| compound | space group | case | method | remark | result |
|---|---|---|---|---|---|
| Mn_3 on clean β-Mo2N(001) | - | lowest flat-lying form | DFT-PBEsol | - | shortest intracluster Mn–Mn distance 2.58 Å; min. distance to a surface nitrogen atom 1.89 Å; total Bader charge of the cluster 0.44 e; net spin magnetisation of the cluster by Hirshfeld partitioning 3.6 μ_B; E_adh, frozen free-cluster reference (positive = bound) 8.63 eV |
| gaseous Re(N(CH3)2)Cl4 | - | - | PBE0-D3(BJ)//ωB97X-D3(BJ) | the singlet is spin-contaminated, so the true gap may be twice this; strong spin-orbit coupling is left out | singlet energy relative to the triplet 31.4 kJ/mol |
| entrance-channel complex of the gas-phase PtClF(CO)2 + HF → PtF2(CO)2 + HCl protolysis | - | singlet | ωB97X-D3(BJ) | - | separation of the hydrogen and chlorine atoms between which the reaction forms a bond 4.34 Å; H-Cl Mayer bond order (bond formed by the reaction) 0.00 |
| amorphous Ga-Zn oxide (Ga:Zn = 1:5) | - | Zn atom (bonded to 4 O; 3.81 Å from the defect) at an O vacancy holding one H (charge +1; as H on metal; the missing O was bonded to 4 Zn; nearest metals Zn at 1.6 Å, Zn at 2.0 Å, Zn at 2.1 Å, Zn at 2.9 Å and Zn at 3.5 Å) | DFT-r2SCAN | not checked against measurements; a learned potential made the glass; without the cell's charged background, about 0.2 eV higher per unit of positive charge; with the core hole its sign may differ | initial-state ΔBE(Zn 1s) vs. the Zn mean in the defect-free film -0.16 eV; initial-state ΔBE(Zn 1s) vs. the same atom without the defect -0.15 eV |
| amorphous mixed oxide of indium, gallium and zinc in the atomic proportions 1:3:2 | - | O atom (bonded to 1 In, 2 Ga and 1 Zn at 1.85 to 2.42 Å), defect-free, quenched sample 8 | HSE06 on r2SCAN geometries | such values missed their lab check; a learned potential made the glass | ¹⁷O quadrupole coupling C_Q (eQV_zz/h) 3.10 MHz |
| amorphous mixed oxide of indium, gallium and zinc in the atomic proportions 1:4:1 | - | O atom (bonded to 1 In and 2 Ga at 1.81 to 2.15 Å), defect-free, quenched sample 6 | HSE06 on r2SCAN geometries | such values missed their lab check; a learned potential made the glass | ¹⁷O quadrupole coupling C_Q (eQV_zz/h) 5.30 MHz |
| wurtzite AlN with O on 6.25% of the anion sites and compensating vacancies on 2.08% of the cation sites | - | (0001) film at 0% biaxial strain, Al47N45O3 cell, uniform polarization reversal through the layered hexagonal structure | r2SCAN+rVV10 | - | volume per cation at the transition state 18.26 Å³; c/a ratio at the saddle point 1.411; computed E_g (at the transition state) 4.30 eV |
| amorphous In-Zn mixed oxide with a molar In-to-Zn ratio of 5:1 | - | O atom (bonded to 4 In; to 3 In without the defect; 2.74 Å from the defect) at interstitial H (charge -1; as H on metal; nearest metals In at 1.9 Å, In at 2.0 Å, In at 2.9 Å, In at 3.1 Å and In at 3.3 Å) | DFT-r2SCAN | such values missed their lab check; a learned potential made the glass; usually not the lowest form at this charge; includes a lasting rearrangement of the glass | ¹⁷O quadrupole coupling C_Q (eQV_zz/h) -2.56 MHz; quadrupole asymmetry parameter η 0.39 |
| initially bare rutile GeO2(110), after adsorbing 3.7 HF per nm² | - | reaction HF(g) → HF(surface, split or whole), 1.07 nm² cell | rev-vdW-DF2//r2SCAN+rVV10 | not checked against measurements; sensitive to the slab's thickness | mean reaction energy between zero coverage and this coverage -1.46 eV; mean differential reaction energy over the coverage step from 2.8 per nm² to this coverage -1.14 eV |
| ordered ZnSe0.25S0.75 | P-43m, cubic | Ge replacing S, an ordered alloy | DD-RSH-CAM | a further charge may be stable | maximum stable charge state 4 e; lowest stable defect charge state -2 e |
| O vacancy near the HfO2/Ga-terminated GaAs(001) interface | - | 5.7 Å into the amorphous HfO2 from interface 2, the lower cation-terminated (001) face of GaAs against HfO2, at a site bonded to 3 Hf | DFT-HSE06 | one site in one model | net spin magnetic moment in charge state +1 1 μ_B; closest Hf–Hf distance across the vacancy at charge +1 3.38 Å; maximum Hirshfeld spin moment on a single atom (Hf), charge state +1 0.42 μ_B |
| interstitial F in amorphous Ga-Zn oxide (Ga:Zn = 1:1) | - | mean over sites | DFT-HSE06 | a learned potential made the glass; not checked against measurements; a lower hop is often missed; one hop doesn't show how mobile it is | minimum hopping barrier E_b of F in charge state -1 1.05 eV |
| clean GaP(110) | - | reaction GeH4(g) → GeH3* + H* (dissociative adsorption; GeH3 goes to the Ga atom and H to the P atom) at two bonded surface atoms (bare Ga and bare P), 1.25 nm² cell | rev-vdW-DF2//r2SCAN+rVV10 | not checked against measurements | reactant E_ad (negative for exothermic adsorption) -0.35 eV; reaction energy ΔE (separated reactants → product) -0.13 eV; reaction energy from the separated reactants to the product, at the best site found -0.83 eV |
| hydroxylated rutile SnO2(110) with 4.7 terminal and 4.7 bridging OH groups per nm² | - | reaction OH* + phenol → OPh* + H2O (surface group's replacement), 1.29 nm² cell | r2SCAN+rVV10 | not checked against measurements; sensitive to the slab's thickness | activation energy with respect to the adsorbed reactant 1.23 eV; ΔE‡ measured from the infinitely separated reactants 0.35 eV; reverse activation energy from the adsorbed products 1.05 eV; overall barrier height, largest energy difference between any state and a later, higher one, counting desorption 1.23 eV |
| C dangling bond (backed by three Si, a C adatom over a second-layer C) with added SH near the interface of SiO2 on the polar faces of 4H-SiC | - | 0.4 Å into the amorphous SiO2 from interface 1, the Si face, (0001), of 4H-SiC against SiO2 | DFT-r2SCAN | one site in one model; the site was built around H, so may be tight; a lower structure may be missing; a nearby site is lower; a lower state of another sort isn't counted; its depth differs with its charge; not checked against measurements | E_B vs. free SH radical, positive if bound, constant charge 0 2.33 eV; binding energy (positive if bound) relative to a free SH radical (Fermi level at the CBM of 4H-SiC) 2.33 eV |
| an intermediate of the gas-phase addition Mo((CH3)3CN)2(N(CH3)2)2 + BH3 → MoH(BH2NC(CH3)3)((CH3)3CN)(N(CH3)2)2 | - | singlet, with both the old and the new bonds | PW6B95-D3(BJ)//ωB97X-D3(BJ) | not checked against measurements | H(298 K) − ΣH(free reactants, 298 K) -152.2 kJ/mol |